Calculated properties

compound & space group & case & functional & remark & result \\
\hline
monoclinic LiLa$_{2}$BiO$_{6}$ & P2$_{1}$/c & - & r2SCAN & the crystal is unstable & ΔE for O$_{2}$ release 0.90 eV per molecule \\
tetragonal Cs$_{3}$CrO$_{4}$F & I4/mcm & species: O2, start: crystal & PBE & - & ΔE for O$_{2}$ release 7.17 eV per molecule; mass loss as O$_{2}$ in the first decomposition step 4.0 % \\
orthorhombic Na$_{2}$Li$_{2}$PbO$_{4}$ & Cmcm & - & r2SCAN & the crystal is unstable & ΔE for O$_{2}$ release 1.77 eV per molecule \\
tetragonal Sr$_{2}$FeTaO$_{6}$ & I4/m & species: O2 & r2SCAN+U & - & ΔE for O$_{2}$ release 6.65 eV per molecule; mass loss as O$_{2}$ in the first decomposition step 4.7 % \\